formula & symmetry & theory & result \\
\hline
RhCu2Al7 & P4/mnc & r2SCAN & absorption of a small sphere in water (400 to 700 nm) 8.5 μm²/μm³; absorption of a small sphere in water (700 to 1350 nm) 3.8 μm²/μm³ \\
intermetallic Sc₆RuPd₅ & Cmmm, #65 & r2SCAN & unscreened plasma energy of free electrons 5.32 eV; least unscreened plasma energy over polarisations 5.14 eV; lowest plasmon 11.07 eV; plasmonic quality −ε1/ε2 at 633 nm 0.38; sunlight absorbed by an opaque piece 39 %; daylight through a 10 nm film 46 % \\
CaEuCl₄ (calcium europium chloride) & Cmmm, #65 & r²SCAN+rVV10 & energy above hull 58 meV/atom; cohesive energy 4.41 eV/atom; density 3.08 g/cm³ \\
intermetallic LaCo₂Al₅ & Immm, #71 & r2SCAN & energy of formation -0.47 eV per atom \\
W2O2(PO4)(P2O7) & P-1 & r²SCAN+U & energy above hull 6 meV/atom; density 4.28 g/cm³ \\
GeNa₂P₂ & Ibam, #72 & r2SCAN & mean Bader charge (Na) 0.84 e; mean Bader charge (Ge) 0.67 e; mean Bader charge (P) -1.18 e \\
MgSnVF₆ (magnesium tin vanadium fluoride) & P-31c, #163 & r²SCAN+U & effective density of valence states at 300 K 8.3e+20 per cm³; distance to the next valence band of its spin 0.00 eV; distance to the valence top of the other spin 2.45 eV \\
intermetallic Mg₃ZrRh₄ & R-3m, #166 & r2SCAN & elastic constant (C11) 233 GPa; elastic constant (C12) 102 GPa; elastic constant (C13) 90.6 GPa; elastic constant (C33) 247 GPa; elastic constant (C44) 62.8 GPa; elastic constant (C14) -6.5 GPa \\
Cs2MgHF3 & Immm & r2SCAN & mean Bader basin volume (Cs) 33.2 Å³; mean Bader basin volume (Mg) 5.2 Å³; mean Bader basin volume (H) 12.8 Å³; mean Bader basin volume (F) 15.3 Å³ \\
C₃S₃Ti₄V₂ & C2/c, #15 & r2SCAN & electrons per atom (filled shells, Ti 3d) 2.9; band centre from the Fermi level (filled shells, Ti 3d) -3.39 eV; electrons per atom (filled shells, V 3d) 3.8; band centre from the Fermi level (filled shells, V 3d) -2.90 eV; electrons per atom (filled shells, C 2p) 3.4; band centre from the Fermi level (filled shells, C 2p) -4.01 eV \\
La2Ir4InSn3 & P-4m2 & r2SCAN & energy of formation -0.65 eV per atom \\
Ni2Ir & Cmcm & r2SCAN & states at the Fermi level per eV per atom of its element (Ni 3d) 1.28; states at the Fermi level per eV per atom of its element (Ir 5d) 1.09 \\
YPdGe₂ (yttrium palladium germanide) & Immm, #71 & r2SCAN & mean Bader charge (Y) 1.72 e; mean Bader charge (Pd) -0.94 e; mean Bader charge (Ge) -0.39 e \\
Po₂Th & P-3m1, #164 & r²SCAN+rVV10 shifted to the HSE06 gap & calculated onset above band gap 0.44 eV; onset of direct absorption at 10 per μm 2.02 eV; direct absorption at 589 nm 15 per μm; efficiency of an ideal solar cell 0.5 μm thick by direct absorption 18.2 % \\
La2Cu4ZnGa3 & P-4m2 & r2SCAN & volume 18.3 Å³ per atom \\
intermetallic Nb₅NiRu₆ & Immm, #71 & r2SCAN & field gradient Vzz (Ni) 3.54 ×10²¹ V/m²; field gradient's asymmetry (Ni) 0.28; quadrupole coupling size (Ni) 13.9 MHz; highest NQR line (Ni) 7.03 MHz \\
intermetallic HfNb₂Al & P2₁/m, #11 & r2SCAN & permittivity at 633 nm (ε1) -4.0; permittivity at 633 nm (ε2) 24 \\
Y3Ni4In4 & Immm & r2SCAN & volume 19.6 Å³ per atom \\
Ba3SrTa2O9 & P-3m1 & r2SCAN & electrons per atom (filled shells, Ba 5p) 5.9; band centre from the valence band top (filled shells, Ba 5p) -10.91 eV; electrons per atom (filled shells, Ta 5d) 2.4; band centre from the valence band top (filled shells, Ta 5d) -3.14 eV; electrons per atom (filled shells, O 2p) 5.1; band centre from the valence band top (filled shells, O 2p) -1.70 eV \\
intermetallic La₂RhAu₃Zn₄ & P-4m2, #115 & r2SCAN & states at the Fermi level per eV per atom of its element (La 5d) 0.98; states at the Fermi level per eV per atom of its element (La 4f) 0.13; states at the Fermi level per eV per atom of its element (Rh 4d) 0.37; states at the Fermi level per eV per atom of its element (Au 5d) 0.067; states at the Fermi level per eV per atom of its element (Zn 3d) 0.009 \\
InPdPt₂Sn₂Y₃ & Amm2, #38 & r2SCAN & mean Bader charge (Y) 1.74 e; mean Bader charge (Pd) -1.15 e; mean Bader charge (Pt) -1.86 e; mean Bader charge (In) -0.05 e; mean Bader charge (Sn) -0.14 e \\
Li₄ZnMnO₆ (lithium zinc manganese oxide) & C2, #5 & r²SCAN+U & electrons per atom (filled shells, Zn 3d) 9.7; band centre from the valence band top (filled shells, Zn 3d) -5.84 eV; electrons per atom (filled shells, Mn 3d) 4.8; band centre from the valence band top (filled shells, Mn 3d) -3.31 eV; electrons per atom (filled shells, O 2p) 5.1; band centre from the valence band top (filled shells, O 2p) -2.15 eV \\
intermetallic W₂Cu₃Ga₈ & I-43d, #220 & r2SCAN & elastic constant (C11) 179 GPa; elastic constant (C12) 96.9 GPa; elastic constant (C44) 85.3 GPa \\
As₃SSc₈Se₄ & R-3m, #166 & r2SCAN & reflectance (450 nm) 28 %; reflectance (550 nm) 23 %; reflectance (633 nm) 20 %; reflectance (650 nm) 20 % \\